First-principles data

Within LAK on r2SCAN geometries, an In atom (bonded to 5 O and 1 H; to 5 O without the defect; 2.02 Å from the defect) at interstitial H (charge -1; as H on metal; nearest metals Ga at 1.8 Å, In at 2.0 Å, In at 2.7 Å, In at 3.0 Å and Ga at 3.0 Å) in amorphous In-Ga-Zn-O (In:Ga:Zn = 2:2:1) (remark: such values missed their lab check, which had only other elements; a learned potential made the glass; usually not the lowest form at this charge) is found to have a quadrupole coupling C_Q of ¹¹⁵In of 227 MHz.

a single Ru adatom on Ru(0001) under 3% biaxial compressive strain was studied in RPBE (remark: the same calculation in r2SCAN+rVV10 missed its lab check on metal adatoms; functionals disagree on its spin), where its adsorption energy from the free atom (negative if bound) equals -4.568 eV.

the isolated neutral Fe–As diatomic system (lowest electronic state found, spin-unrestricted) was studied in scalar-relativistic r2SCAN, where its net number of unpaired spins (0.25 Å apart) equals 1, its net number of unpaired spins (0.3 Å apart) equals 3, its net number of unpaired spins (0.35 Å apart) equals 1, its net number of unpaired spins (0.4 Å apart) equals 1, its net number of unpaired spins (0.45 Å apart) equals 1 and its net number of unpaired spins (0.5 Å apart) equals 1.

Within a collision-limit estimate on r2SCAN-D4//PBE0-D3(BJ) with Lindemann falloff, the gas-phase reaction Ir(MeCp)(chd) → Ir(cyclo[CH2CHCHCHCHCH])(MeCp) + H (chd: 1,3-cyclohexadiene) (remark: not checked against measurements) is found to have a log10 of an upper bound on the rate constant in s⁻¹ (300 °C, in 100 Pa of N2) of -14.8.

The etch reaction LaF3(s) + 2 Hacac(g) → LaF(acac)2(g) + 2 HF(g) of bulk LaF$_{3}$ crystal (P-3c1) was studied in RPBE//r2SCAN+rVV10 (remark: only r2SCAN+rVV10 has a lab check's verdict), where its overall reaction energy per atom removed equals 2.15 eV.

Within DFT (PBEsol), Ga-doped CaTiO$_{3}$ perovskite with 1 Ga on Ti sites and 1 interstitial hydrogen per 8 f.u. (lowest arrangement found, stress-free, space group P1, pseudocubic axes a ≤ b ≤ c) (remark: the same calculation in r2SCAN+rVV10 missed its lab check; the cell is polar, so this may be a frozen ferroelectric's response) is found to have a soft-mode frequency along a of 103 cm-1, a soft-mode frequency along b of 75 cm-1, a soft-mode frequency along c of 57 cm-1, a soft-mode share of the ionic permittivity along a of 0.27, a soft-mode share of the ionic permittivity along b of 0.32 and a soft-mode share of the ionic permittivity along c of 0.67.

Within scalar-relativistic r2SCAN, the isolated neutral K–Sb diatomic system (lowest electronic state found, spin-unrestricted) is found to have an expectation value of S² (2 Å apart) of 0.00, an expectation value of S² (2.2 Å apart) of 0.00, an expectation value of S² (2.4 Å apart) of 2.01, an expectation value of S² (2.6 Å apart) of 2.01 and an expectation value of S² (2.8 Å apart) of 2.01.

A Zn atom (neighbours O at 1.95, 1.95, 1.99 and 2.03 Å; nearest metal Ga at 2.93 Å; 2.83 Å from the defect) at interstitial H (charge 0; as H on metal; nearest metals Zn at 1.8 Å, Zn at 1.9 Å, Zn at 2.8 Å, Zn at 3.1 Å and Ga at 3.3 Å) in amorphous Ga-Zn oxide (Ga:Zn = 2:1) was studied in DFT (r2SCAN) (remark: a learned potential made the glass; this form is never the stable one in HSE06), where its net s spin on the atom (in its PAW sphere) equals -0.001 electrons, its net p spin on the atom (in its PAW sphere) equals -0.001 electrons and its net d spin on the atom (in its PAW sphere) equals 0.001 electrons.

An O atom (bonded to 1 In and 2 Ga; 3.34 Å from the defect) at an O vacancy holding one H (charge +1; as H on metal; the missing O was bonded to 1 In, 1 Ga and 1 Zn; nearest metals Ga at 1.8 Å, In at 2.3 Å, Zn at 2.6 Å, Ga at 3.3 Å and Zn at 3.5 Å) in amorphous In-Ga-Zn oxide (In:Ga:Zn = 2:1:1) was studied in DFT (r2SCAN) (remark: such values missed their lab check; a learned potential made the glass), where its quadrupole coupling C_Q of ¹⁷O equals 5.06 MHz and its field-gradient asymmetry η equals 0.57.

An O atom (bonded to 3 In; 3.06 Å from the defect) at interstitial H (charge -1; as H on metal; nearest metals Zn at 1.7 Å, In at 1.9 Å, In at 2.9 Å, Zn at 3.1 Å and In at 3.5 Å) in amorphous In-Ga-Zn-O (In:Ga:Zn = 5:1:3) was studied in DFT (r2SCAN) (remark: not checked against measurements; a learned potential made the glass; usually not the lowest form at this charge; includes a lasting rearrangement of the glass; without the cell's charged background, about 0.2 eV higher per unit of positive charge; with the core hole its sign may differ), where its initial-state O 1s binding-energy shift (relative to its element's mean in the defect-free film) equals -0.07 eV and its initial-state O 1s binding-energy shift (relative to the same atom without the defect) equals 0.09 eV.

the isolated neutral P–Cl diatomic system (lowest electronic state found, head-on collision, by centre-of-mass energy) was studied in scalar-relativistic CCSD(T) (remark: not checked against measurements), where its distance of closest approach (at 1 eV) equals 1.567 Å, its distance of closest approach (at 3 eV) equals 1.504 Å, its distance of closest approach (at 10 eV) equals 1.369 Å, its distance of closest approach (at 30 eV) equals 1.184 Å, its distance of closest approach (at 100 eV) equals 0.926 Å and its distance of closest approach (at 300 eV) equals 0.651 Å.

Within transition-state theory on ωB97M-V//r2SCAN+rVV10, (diethylamino)trimethylsilane adsorbed on non-crystalline HfO$_{2}$ with 6.7 surface OH groups per square nanometer (1.19 nm² cell, gas at 10 Pa) (remark: not checked against measurements; one patch of a glass that a learned potential made) is found to have a log10 of the equilibrium fractional coverage by the intact molecule, ignoring reactions (250 °C) of -4.8.

the rupture of the silicon-silicon dimer bond of Si(OH)-Si by the aqueous HF$_{2}$⁻ anion in a model silicon cluster (a nine-atom cage taken from Si(100) and passivated with hydrogen) (3 further explicit waters, etchant at 1 mol/L, associative path) was studied in ωB97M-V/C-PCM//B3LYP-D4 (remark: this method missed its lab check; the change with temperature is unreliable), where its log10 of the Eyring rate per bond in s⁻¹ (80 °C, 1 mol/L of etchant) equals 3.8.

A Sn substitutional on Mg (SnMg) in rock-salt magnesium monoxide (neutral) was studied in PBEsol (partly with r2SCAN force constants) + T-matrix (remark: not checked against measurements), where its resonant phonon-scattering frequency equals 3.7 THz.

an extra Li atom in amorphous InGaZnO4 (charge +1, mean over cells) was studied in DD-PBE0 on r2SCAN geometries (remark: not checked against measurements; a learned potential made the glass), where its barrier to migrate 10 Å from its lowest site equals 1.58 eV.

Within DD-PBE0 on HSE06 geometries, a missing Al atom (VAl) in theta-aluminum(III) oxide (charge +1, spin 1, on the Al site with 4 O at a mean 1.77 Å, about C1 symmetry, nucleus: Al with 5 O at 1.79 to 1.95 Å, part of the defect, 3.49 Å from the atom with the most spin) (remark: the state is in doubt; the isotropic part lacks core polarization) is found to have an isotropic ²⁷Al hyperfine coupling a of -1.16 MHz and an axial ²⁷Al hyperfine coupling b (A∥ = a + 2b) of 0.55 MHz.

Within rev-vdW-DF2, substitutional defect F_S in an unsupported GaS sheet one monolayer thick (remark: such values missed their lab check) is found to have a transition level above valence band (+1/0) of 1.32 eV, a transition level below conduction band (+1/0) of 1.11 eV, a transition level relative to the vacuum level (+1/0) of -5.13 eV, a transition level above valence band (0/-1) of 1.70 eV, a transition level below conduction band (0/-1) of 0.73 eV and a transition level relative to the vacuum level (0/-1) of -4.75 eV.

Within CCSD(T)//PBE0-D3(BJ), the gas-phase reaction Ti(MeCp)Cl3 → Ti(MeCp)Cl2 + Cl is found to have a bond dissociation enthalpy at 298 K of 357.8 kJ/mol.

Within r2SCAN+rVV10, layered hexagonal Al$_{0.67}$Sc$_{0.33}$N alloyed with Y (4.17% of the cation sublattice), flat layers imposed (stress-free, one quasi-random Al30Sc16Y2N48 cell) (remark: not checked against measurements) is found to have an energy relative to the wurtzite phase of 86.7 meV per formula unit.

Within r2SCAN+rVV10, the reaction NH2* + aniline → NHPh* + NH3 (surface group's replacement) on (NH$_{2}$ + H)/Si(100)-(2×1) at one pair per dimer with all NH$_{2}$ along the same edge of the row (1.18 nm² cell) is found to have a change in the cell's outward dipole (at the transition state, from the surface before the step) of -0.02 e Å, a Hirshfeld charge of the reacting Si atom (at the transition state) of 0.18 e, a Hirshfeld charge of the reacting H atom (at the transition state) of 0.08 e and a change in the cell's outward dipole (after the step, with any gaseous product gone, from the surface before the step) of 0.00 e Å.

A Ga atom (with a share of the trapped electrons; neighbours O at 1.93, 1.94 and 2.05 Å; nearest metal Zn at 2.70 Å; 1.95 Å from the defect) at an O vacancy holding one H (charge -1; as H on metal; the missing O was bonded to 1 In, 2 Ga and 1 Zn; nearest metals Ga at 2.0 Å, Zn at 2.0 Å, Ga at 2.2 Å, In at 2.4 Å and Zn at 3.3 Å) in amorphous InGaZnO4 was studied in DFT (r2SCAN) (remark: not checked against measurements; a learned potential made the glass; it may ionize in a larger cell; metals trap two of the electrons, and in HSE06 such forms are almost never as stable as charge +1; without the cell's charged background, about 0.2 eV higher per unit of positive charge; with the core hole its sign may differ), where its initial-state Ga 1s binding-energy shift (relative to its element's mean in the defect-free film) equals 0.13 eV and its initial-state Ga 1s binding-energy shift (relative to the same atom without the defect) equals -0.51 eV.

Within DFT (r2SCAN), the hcp Ru(0001) / 4 atomic planes of rock-salt TaC(001) / hcp Ru(0001) junction (listed from the bottom up, matched at 5:3:5 surface cells, strained by up to 2.5%, each crystal's close-packed rows turned from the last one's by 14° then 14°) (remark: an idealized interface; a lower structure may exist) is found to have an interlayer spacing (between the TaC and the upper Ru) of 2.22 Å, a shortest C-Ru distance (between the TaC and the upper Ru) of 2.12 Å and a shortest Ta-Ru distance (between the TaC and the upper Ru) of 2.54 Å.

A Ti atom (bonded to 3 O at 1.91 to 2.05 Å and 3 N at 1.97 to 2.21 Å; bonded to the added N; 0.9 Å outside the electrode's outer plane) at interstitial N (0.7 Å outside the electrode's outer plane) in a stack of O-enriched TiN(001)/monoclinic ZrO$_{2}$(010)/TiN(001) heterostructure (O excess of 5.5 nm⁻²) was studied in PBEsol ΔSCF on r2SCAN geometries (remark: atoms' shifts narrowly missed their lab check; one small model of the interface; includes a wider rearrangement of the stack), where its core-level Ti 2p binding-energy shift (relative to the same atom without the defect) equals -0.23 eV, its initial-state part of the Ti 2p shift (relative to the same atom without the defect) equals -0.58 eV and its final-state (screening) part of the Ti 2p shift (relative to the same atom without the defect) equals 0.35 eV.

Within harmonic transition-state theory on optB88-vdW//rev-vdW-DF2, scission of PH* to H* + P* on MnP-structured RhSi(011) with Si termination (axes b < a < c) (remark: the same calculation in rev-vdW-DF2 missed its lab check on barriers) is found to have a log10 of the forward rate constant in s⁻¹ (200 °C) of 7.6, a log10 of the forward rate constant in s⁻¹ (300 °C) of 8.6, a log10 of the forward rate constant in s⁻¹ (400 °C) of 9.3 and a log10 of the backward rate constant in s⁻¹ (300 °C, per site at unit coverages) of 7.3.

Within r2SCAN+rVV10 on r2SCAN geometries, an additional zinc atom in an amorphous Si-rich SiN:H matrix with 13 atomic percent hydrogen (charge +2, Fermi level at mid-gap, mean over cells' lowest sites) (remark: not checked against measurements; the glass is a bond-switching model; the glass settled further in some cells) is found to have a solution energy (against bulk Zn) of 2.66 eV and a solution energy (against a free Zn atom) of 0.98 eV.

An interstitial boron atom paired with a substitutional phosphorus atom on the copper site in copper (No. 225) (108-site supercell, 4.03 Å apart, sharing 1 host neighbour, B beside 6 Cu) was studied in RPBE on rescaled r2SCAN geometries (remark: not checked against measurements; the lone B has another site of nearly the same energy), where its binding energy (positive if they attract) equals 0.041 eV.

The etch step (*Ge)2GeF2 + HF(g) + H2O(g) → (*Ge)GeF3 + *GeH + H2O(g) (HF breaking the Ge-Ge back bond, with H2O as the proton's relay; once the site has reacted with 1 HF) on (100) germanium with a 2×1 dimer reconstruction and every dimer atom singly H-terminated (1.28 nm² cell) was studied in HSE06-D3(BJ)//r2SCAN+rVV10 with a ωB97M-V cluster correction (remark: r2SCAN+rVV10 missed its lab check on barriers; a lower path may exist), where its activation barrier (from the adsorbed state) equals 1.83 eV, its transition-state energy (relative to the separated reactants) equals 0.95 eV and its reverse barrier (from the adsorbed products) equals 1.36 eV.

Within rev-vdW-DF2, Pt(MeCp)Me3 adsorbed on W(110), with half a layer of O in threefold hollows (2×1) (coverage 0.88 per nm², intact) (remark: not checked against measurements) is found to have an adsorption energy (negative if bound) of -0.79 eV.

Within RPBE//rev-vdW-DF2, adsorbed BH$_{2}$ on Mo(110) with preadsorbed Cl at 8.9 atoms/nm² (1.12 nm² cell) (remark: the same calculation in rev-vdW-DF2 missed its lab check on clean surfaces; the layer rearranges into a higher form than its reference, and a lower one may exist) is found to have a formation energy (against BH3(g) and H2(g)) of -0.46 eV and a change in adsorption energy from the clean surface (positive if weaker) of 1.59 eV.

Within ωB97X-D3(BJ), gaseous Al(iBu)2⁺ (singlet, cation of: diisobutylaluminium) is found to have a zero-point energy of 6.636 eV.

rupture of the Ga–N bond of Ga(OH)$_{2}$(H$_{2}$O)-NHGa(OH)$_{2}$(H$_{2}$O) (a molecular model of GaN) in water on attack by HO$_{2}$⁻ (whose O–O linkage stays intact) (3 further explicit waters, etchant at 1 mol/L, a path on which the metal first binds the new group) was studied in ωB97M-V/C-PCM//B3LYP-D4 (remark: this method missed its lab check; includes the metal's uptake of water; the metal may hold too few waters; forms with a further bridge, which can be much lower, were left out), where its Gibbs energy of the reactant complex relative to the separated reactants (25 °C) equals -66.6 kJ/mol, its Gibbs energy of the first transition state relative to the separated reactants (Ga-O forms and H transfer, 25 °C) equals -25.2 kJ/mol, its Gibbs energy of the intermediate relative to the separated reactants (with the bond whole and a new group other than water on the metal, 25 °C) equals -56.8 kJ/mol, its Gibbs energy of the second transition state relative to the separated reactants (Ga-N breaks, 25 °C) equals -1.8 kJ/mol and its Gibbs energy of the product complex relative to the separated reactants (25 °C) equals -73.7 kJ/mol.

the reaction CH$_{3}$CH$_{2}$CH$_{3}$* → CH$_{3}$CH$_{2}$CH$_{2}$* + H* on Ru/Si-terminated CsCl-type RuSi(110) was studied in harmonic transition-state theory on RPBE//rev-vdW-DF2, where its log10 of the backward rate constant in s⁻¹ (300 °C, per site at unit coverages) equals 8.8 and its log10 of the reaction probability per collision from the gas (300 °C) equals -16.8.